Computed values

Y on Al's site next to Zr on Al's site in α-Al2O3 [R-3c] (charge -1, spin 1, about C1 symmetry, nucleus: O with 2 Al at 1.74 to 1.83 Å, 1 Zr at 2.10 Å and 1 Y at 2.21 Å, 2.1 Å from the atom with the most spin) was studied in DD-PBE0 on HSE06 geometries, where its ¹⁷O Fermi contact term equals 3.56 MHz, its ¹⁷O dipolar hyperfine coupling T (A∥ = a_iso + 2T) equals 1.70 MHz, its nuclear quadrupole coupling constant of ¹⁷O equals -2.21 MHz and its ∫(ρ↑ − ρ↓) dV over the atom's Voronoi cell equals 0.099 electrons.

An O(i)-Ti(Hf) pair in monoclinic hafnium(IV) oxide [P2_1/c, No. 14] (charge -1, spin 1/2, about C1 symmetry, nucleus: O with 3 Hf at 2.05 to 2.10 Å, 4.43 Å from the atom with the most spin) was studied in DD-PBE0 on HSE06 geometries (remark: this charge is never the stable one), where its ¹⁷O Fermi contact term equals -5.13 MHz, its ¹⁷O dipolar hyperfine coupling T (A∥ = a_iso + 2T) equals -3.17 MHz and its ∫(ρ↑ − ρ↓) dV over the atom's Voronoi cell equals 0.018 electrons.

Ge on Zr's site next to Nb on Zr's site in monoclinic ZrO2 [P21/c] (charge -2, spin 1/2, about C1 symmetry, nucleus: O with 1 Ge at 1.98 Å, 1 Nb at 2.00 Å and 1 Zr at 2.05 Å, 2.0 Å from the atom with the most spin) was studied in r²SCAN on HSE06 geometries (remark: in a test radical the isotropic part was over 25% off the all-electron value), where its ¹⁷O Fermi contact term equals 1.89 MHz and its ¹⁷O dipolar hyperfine coupling T (A∥ = a_iso + 2T) equals -1.14 MHz.

Within DFT-HSE06, a Ca(Ga)-Al(Ga) pair in beta-gallium sesquioxide [C2/m, No. 12] (charge 0, spin 1/2, on the Ga site with 6 O at a mean 2.00 Å and the Ga site with 6 O at a mean 2.00 Å, about C1 symmetry, nucleus: O with 2 Ga at 1.87 to 1.88 Å and 1 Al at 1.90 Å, 2.6 Å from the atom with the most spin) is found to have a ¹⁷O Fermi contact term of -15.7 MHz, a ¹⁷O dipolar hyperfine coupling T (A∥ = a_iso + 2T) of -13.0 MHz, a nuclear quadrupole coupling constant of ¹⁷O of 5.81 MHz, an asymmetry parameter η of 0.09, a ∫(ρ↑ − ρ↓) dV over the atom's Voronoi cell of 0.073 electrons and an atomic s spin population ρs (PAW sphere) of 0.003 electrons.